First-principles data

| Compound | Case | Functional | Remark | Result |
|---|---|---|---|---|
| an isolated pair of neutral Nb and Ba atoms | lowest electronic state found, head-on collision, by centre-of-mass energy | scalar-relativistic LDA | not checked against measurements | distance of closest approach r_0 at E = 1000 eV 0.709 Å; distance of closest approach r_0 at E = 3000 eV 0.509 Å |
| isolated neutral B–Ar diatomic system | lowest-lying state found, central collision (b = 0), energy in the centre-of-mass frame | scalar-relativistic Hartree-Fock | not checked against measurements | distance of closest approach r_0 at E = 1000 eV 0.2959 Å; distance of closest approach r_0 at E = 3000 eV 0.1672 Å |
| an isolated pair of neutral Ag and Hf atoms | lowest electronic state found, head-on collision, by centre-of-mass energy | scalar-relativistic MP2 | not checked against measurements; lacks spin-orbit coupling, which matters here | distance of closest approach r_0 at E = 1 eV 2.050 Å; distance of closest approach r_0 at E = 3 eV 1.909 Å; distance of closest approach r_0 at E = 10 eV 1.683 Å; distance of closest approach r_0 at E = 30 eV 1.447 Å; distance of closest approach r_0 at E = 100 eV 1.183 Å |
| an isolated pair of neutral In and W atoms | lowest electronic state found, head-on collision, by centre-of-mass energy | scalar-relativistic PBE0 | not checked against measurements; lacks spin-orbit coupling, which matters here | distance of closest approach r_0 at E = 1 eV 2.170 Å; distance of closest approach r_0 at E = 3 eV 2.029 Å; distance of closest approach r_0 at E = 10 eV 1.794 Å; distance of closest approach r_0 at E = 30 eV 1.530 Å; distance of closest approach r_0 at E = 100 eV 1.237 Å |
| isolated neutral Cd–La diatomic system | lowest-lying state found, central collision (b = 0), energy in the centre-of-mass frame | scalar-relativistic MP2 | not checked against measurements | distance of closest approach r_0 at E = 1 eV 2.465 Å; distance of closest approach r_0 at E = 10 eV 1.889 Å; distance of closest approach r_0 at E = 30 eV 1.570 Å; distance of closest approach r_0 at E = 100 eV 1.247 Å; distance of closest approach r_0 at E = 300 eV 0.992 Å; distance of closest approach r_0 at E = 1000 eV 0.733 Å |
| isolated neutral Al–Hg diatomic system | lowest-lying state found, central collision (b = 0), energy in the centre-of-mass frame | scalar-relativistic PBE0 | not checked against measurements | distance of closest approach r_0 at E = 1 eV 2.097 Å; distance of closest approach r_0 at E = 3 eV 1.894 Å; distance of closest approach r_0 at E = 10 eV 1.617 Å; distance of closest approach r_0 at E = 30 eV 1.345 Å; distance of closest approach r_0 at E = 100 eV 1.059 Å; distance of closest approach r_0 at E = 300 eV 0.814 Å |
| isolated neutral Mn–Xe diatomic system | lowest-lying state found, central collision (b = 0), energy in the centre-of-mass frame | scalar-relativistic PBE0 | not checked against measurements | distance of closest approach r_0 at E = 1000 eV 0.620 Å; distance of closest approach r_0 at E = 3000 eV 0.4438 Å |
| isolated neutral Zn–Pt diatomic system | lowest-lying state found, central collision (b = 0), energy in the centre-of-mass frame | scalar-relativistic MP2 | not checked against measurements; lacks spin-orbit coupling, which matters here | distance of closest approach r_0 at E = 1 eV 1.808 Å; distance of closest approach r_0 at E = 3 eV 1.725 Å; distance of closest approach r_0 at E = 10 eV 1.570 Å; distance of closest approach r_0 at E = 30 eV 1.371 Å; distance of closest approach r_0 at E = 100 eV 1.120 Å |
| isolated neutral V–Zr diatomic system | lowest-lying state found, central collision (b = 0), energy in the centre-of-mass frame | scalar-relativistic ωB97M-V | not checked against measurements | distance of closest approach r_0 at E = 1 eV 1.655 Å; distance of closest approach r_0 at E = 3 eV 1.577 Å; distance of closest approach r_0 at E = 10 eV 1.431 Å; distance of closest approach r_0 at E = 30 eV 1.248 Å; distance of closest approach r_0 at E = 100 eV 1.016 Å; distance of closest approach r_0 at E = 300 eV 0.802 Å |
| isolated neutral He–As diatomic system | lowest-lying state found, central collision (b = 0), energy in the centre-of-mass frame | scalar-relativistic ωB97M-V | not checked against measurements | distance of closest approach r_0 at E = 1000 eV 0.2316 Å; distance of closest approach r_0 at E = 3000 eV 0.1319 Å |
| isolated neutral Si–Lu diatomic system | lowest-lying state found, central collision (b = 0), energy in the centre-of-mass frame | scalar-relativistic CCSD(T) | not checked against measurements | distance of closest approach r_0 at E = 1000 eV 0.556 Å |
| an isolated pair of neutral C and Pd atoms | lowest electronic state found, head-on collision, by centre-of-mass energy | scalar-relativistic LDA | not checked against measurements | distance of closest approach r_0 at E = 1 eV 1.271 Å; distance of closest approach r_0 at E = 3 eV 1.230 Å; distance of closest approach r_0 at E = 10 eV 1.131 Å; distance of closest approach r_0 at E = 30 eV 0.986 Å; distance of closest approach r_0 at E = 100 eV 0.794 Å; distance of closest approach r_0 at E = 300 eV 0.612 Å |
| isolated neutral Al–Cd diatomic system | lowest-lying state found, central collision (b = 0), energy in the centre-of-mass frame | scalar-relativistic LDA | not checked against measurements | distance of closest approach r_0 at E = 1 eV 2.024 Å; distance of closest approach r_0 at E = 3 eV 1.840 Å; distance of closest approach r_0 at E = 10 eV 1.562 Å; distance of closest approach r_0 at E = 30 eV 1.285 Å; distance of closest approach r_0 at E = 100 eV 1.007 Å; distance of closest approach r_0 at E = 300 eV 0.772 Å |
| isolated neutral Si–Re diatomic system | lowest-lying state found, central collision (b = 0), energy in the centre-of-mass frame | scalar-relativistic MP2 | not checked against measurements; lacks spin-orbit coupling, which matters here | distance of closest approach r_0 at E = 1 eV 1.714 Å; distance of closest approach r_0 at E = 3 eV 1.649 Å; distance of closest approach r_0 at E = 10 eV 1.504 Å; distance of closest approach r_0 at E = 30 eV 1.300 Å; distance of closest approach r_0 at E = 100 eV 1.034 Å |
| an isolated pair of neutral Rb and Xe atoms | lowest electronic state found, head-on collision, by centre-of-mass energy | scalar-relativistic LDA | not checked against measurements | distance of closest approach r_0 at E = 1000 eV 0.700 Å; distance of closest approach r_0 at E = 3000 eV 0.4912 Å |
| isolated neutral Al–Tc diatomic system | lowest-lying state found, central collision (b = 0), energy in the centre-of-mass frame | scalar-relativistic ωB97M-V | not checked against measurements | distance of closest approach r_0 at E = 1000 eV 0.513 Å; distance of closest approach r_0 at E = 3000 eV 0.342 Å |
| isolated neutral S–Ir diatomic system | lowest-lying state found, central collision (b = 0), energy in the centre-of-mass frame | scalar-relativistic ωB97M-V | not checked against measurements | distance of closest approach r_0 at E = 300 eV 0.824 Å; distance of closest approach r_0 at E = 1000 eV 0.590 Å; distance of closest approach r_0 at E = 3000 eV 0.4159 Å |
| isolated neutral Mg–Rh diatomic system | lowest-lying state found, central collision (b = 0), energy in the centre-of-mass frame | scalar-relativistic LDA | not checked against measurements | distance of closest approach r_0 at E = 1 eV 1.726 Å; distance of closest approach r_0 at E = 3 eV 1.635 Å; distance of closest approach r_0 at E = 10 eV 1.443 Å; distance of closest approach r_0 at E = 30 eV 1.222 Å; distance of closest approach r_0 at E = 100 eV 0.970 Å; distance of closest approach r_0 at E = 300 eV 0.733 Å |
| isolated neutral Ca–Mo diatomic system | lowest-lying state found, central collision (b = 0), energy in the centre-of-mass frame | scalar-relativistic CCSD(T) | not checked against measurements; less sure, as one determinant describes the pair poorly | distance of closest approach r_0 at E = 1 eV 2.341 Å; distance of closest approach r_0 at E = 3 eV 1.925 Å |
| isolated neutral Ar–Bi diatomic system | lowest-lying state found, central collision (b = 0), energy in the centre-of-mass frame | scalar-relativistic PBE0 | not checked against measurements; lacks spin-orbit coupling, which matters here | distance of closest approach r_0 at E = 1 eV 2.684 Å; distance of closest approach r_0 at E = 3 eV 2.224 Å; distance of closest approach r_0 at E = 10 eV 1.820 Å; distance of closest approach r_0 at E = 30 eV 1.507 Å; distance of closest approach r_0 at E = 100 eV 1.174 Å |
| isolated neutral N–Sb diatomic system | lowest-lying state found, central collision (b = 0), energy in the centre-of-mass frame | scalar-relativistic PBE0 | not checked against measurements | distance of closest approach r_0 at E = 1 eV 1.475 Å; distance of closest approach r_0 at E = 3 eV 1.424 Å; distance of closest approach r_0 at E = 10 eV 1.310 Å; distance of closest approach r_0 at E = 30 eV 1.144 Å; distance of closest approach r_0 at E = 100 eV 0.896 Å; distance of closest approach r_0 at E = 300 eV 0.665 Å |
| isolated neutral Sr–Cd diatomic system | lowest-lying state found, central collision (b = 0), energy in the centre-of-mass frame | scalar-relativistic ωB97M-V | not checked against measurements | distance of closest approach r_0 at E = 1000 eV 0.683 Å; distance of closest approach r_0 at E = 3000 eV 0.4807 Å |
| isolated neutral N–Fe diatomic system | lowest-lying state found, central collision (b = 0), energy in the centre-of-mass frame | scalar-relativistic CCSD(T) | not checked against measurements | distance of closest approach r_0 at E = 1000 eV 0.3561 Å; distance of closest approach r_0 at E = 3000 eV 0.2211 Å |
| isolated neutral S–Zr diatomic system | lowest-lying state found, central collision (b = 0), energy in the centre-of-mass frame | scalar-relativistic ωB97M-V | not checked against measurements | distance of closest approach r_0 at E = 1 eV 1.663 Å; distance of closest approach r_0 at E = 3 eV 1.614 Å; distance of closest approach r_0 at E = 10 eV 1.493 Å; distance of closest approach r_0 at E = 30 eV 1.303 Å; distance of closest approach r_0 at E = 100 eV 1.035 Å; distance of closest approach r_0 at E = 300 eV 0.782 Å |